Computed values

At the r²SCAN+D4 level, gadolinium(II) chloride (GdCl2) in R3m (remark: the magnetic order is undecided) shows a largest atomic moment of 7.30 μB, a magnetisation of 1.17 T and a lead of parallel spins over the best other order of 0.0 meV per magnetic atom.
At the r²SCAN+rVV10 level, Pb2Fe(CN)6 in P-3 shows a density of 4.49 g/cm³, an energy above competing phases of 206 meV/atom and a cohesive energy of 5.58 eV/atom.
At the r²SCAN+rVV10 level, nickel diantimonide (NiSb2) in Pnnm shows a density of 8.02 g/cm³, an energy above competing phases of -26 meV/atom, a cohesive energy of 3.71 eV/atom and a states at Fermi level of 0.44 per eV per atom. Measurements on NiSb2 (Pnnm) find a density of 7.984 g/cm³ (marcasite, 298 K).
At the r²SCAN+U level, the cobalt gold oxide CoAuO2 in R-3m (no spin) shows a bulk modulus of 213 GPa.
At the PBE level, CaGe2F6 in Pmn21 shows a volume of 24 Å³/atom.
At the r2SCAN level, Tl3Sb4O12 in R-3 shows a magnetic moment of 0.0 μB/atom.
According to r2SCAN, Ba3Fe2RuO9 in R3m has a density of 6.33 g/cm³, an energy above competing phases of 6 meV/atom and a cohesive energy of 5.36 eV/atom.
According to r²SCAN+rVV10, the potassium manganese nickel arsenide KMnNi3As3 in Cmcm has a formation energy of -0.3 eV/atom.
At the r2SCAN level, the strontium scandium chloride SrScCl5 in P2_1/c shows a volume of 28 Å³/atom.
According to r²SCAN+rVV10, Fr2PoSe4 in Cmcm has a bulk modulus of 19 GPa.
At the r²SCAN+U level, the cobalt iron gallium oxide CoFe8Ga3O16 in P1 shows a magnetic moment of 0.0 μB/atom.
At the PBE level, Na2CdZnSb2 in Pmn21 shows a calculated band gap of 0.0 eV.
According to r2SCAN, the tungsten aluminum germanide W3Al4Ge2 in C2 has a magnetic moment of 0.0 μB/atom.
At the PBE level, the scandium nickel aluminum silicide Sc4Ni3Al4Si4 in I4/mmm shows a magnetic moment of 0.0 μB/atom.
At the G0W0 from r²SCAN level, the yttrium indium chloride YIn3Cl6 in P2_1 (gap: G0W0, wavelength: 589, thickness: 500) shows a calculated band gap by G0W0 to which the spectrum is moved of 4.72 eV.
According to HSE06, the potassium rhenium nitride KReN2 in P6_3/mmc has a calculated band gap of 0.3 eV.